Calculated properties

Formula, Space group, Case, Functional, Remark, Result
"Pca2₁ HfO2 with 6.25% La on cation sites, compensated by vacancies on 1.56% of O sites", -, "biaxially strained (0%) (111) film, single Hf30La2O63 SQS, coherent polarization reversal by exchange of the polar and nonpolar spacer layers", GGA-PBEsol, not checked against measurements; another path to the same state is lower, polarization switching barrier 74.3 meV per formula unit
aminated monoclinic HfO2(001) with 3.8 bridging NH2 and 3.8 bridging OH per square nanometre, -, "band of the Hf-N stretch of NH bonded to three Hf (mixed with the bend of NH bonded to three Hf; the higher in wavenumber of 2 such; one mode per cell) at the reacting site after the step N-H* + HfCl4 → N-HfCl3* + HCl, slab model with a cell area of 1.1 nm²", rev-vdW-DF2, such values missed their lab check in r2SCAN+rVV10; the product may have lower forms, harmonic vibrational wavenumber ν̃ 641 cm-1
single Ti adatom at a square-microfacet (A-type) step on the Re(0001) surface, -, -, transition-state theory on RPBE with r2SCAN+rVV10's prefactor, the same calculation in r2SCAN+rVV10 missed its lab check on barriers, hop frequency per pathway for crossing the descending step at 25 °C 87 s⁻¹; hop frequency per pathway for crossing the descending step at 100 °C 11000 s⁻¹; hop frequency per pathway for crossing the descending step at 250 °C 3e+06 s⁻¹; hop frequency per pathway for crossing the descending step at 400 °C 6.5e+07 s⁻¹
gaseous AlCl2(NH3), -, name: amminedichloroaluminium, G0W0@ωB97X-D3(BJ)//ωB97X-D3(BJ), not checked against measurements, "binding energy of occupied level 1, counted from the highest, with levels of like energy grouped 7.6 eV; binding energy of occupied level 2, counted from the highest, with levels of like energy grouped 11.1 eV; binding energy of occupied level 3, counted from the highest, with levels of like energy grouped 11.4 eV; binding energy of occupied level 4, counted from the highest, with levels of like energy grouped 11.8 eV; binding energy of occupied level 5, counted from the highest, with levels of like energy grouped 12.6 eV; binding energy of occupied level 6, counted from the highest, with levels of like energy grouped 13.4 eV"
"In+Lu co-substituted rocksalt AlN (cation-site fractions: 4.17% In, 4.17% Lu)", -, "zero pressure, one Al44In2Lu2N48 SQS", r2SCAN+rVV10, -, effective coordination number (ECN) of N 5.8; mean bond length of nitrogen atoms 2.044 Å
InGaZnO4 (space group R3m) with 6.25% Lu substitution on the In sublattice (7.7×10²⁰ cm⁻³), -, "Ga and Zn ordered into separate layers, periodic impurities in the neutral charge state, lattice vectors from r2SCAN before doping, SOC off", LAK on r2SCAN geometries, the same calculation in HSE06 missed its lab check, "calculated energy gap change due to doping, between the band edges of host character 0.070 eV"
one Si atom on free-standing monolayer h-BN with a divacancy, -, -, RPBE-D3(0) on r2SCAN+rVV10 geometries, barely checked against measurements, "atomic binding energy at the strongest binding site (free-atom reference, exothermic positive) 8.30 eV"
HfZrO4, Pc, "Zn on Hf's site, polar orthorhombic phase, Hf and Zr in alternate (001) planes, charge -1, spin 1/2, about C1 symmetry, nucleus: O with 2 Zr at 2.05 to 2.14 Å and 1 Hf at 2.15 Å, 2.77 Å from the atom with the most spin", HSE, this charge is never the stable one, principal component of A(¹⁷O) with the smallest absolute value -1.07 MHz; ¹⁷O A-tensor eigenvalue of intermediate magnitude -1.17 MHz; ¹⁷O A-tensor eigenvalue of largest magnitude -14.2 MHz; core contribution to the ¹⁷O Fermi contact term 3.42 MHz